DFT results

formula	space group	system	method	remark	result
ScSn2SbTe5	P3m1	-	rVV10	doubtful	elastic constant C44 28.03 GPa; Poisson's ratio (Hill average) 0.263
AlCu	P4/mmm	(110) facet, 11.8 Å film	DFT (LDA)	-	density of states within about 0.2 eV of the Fermi level 0.340 states/eV per atom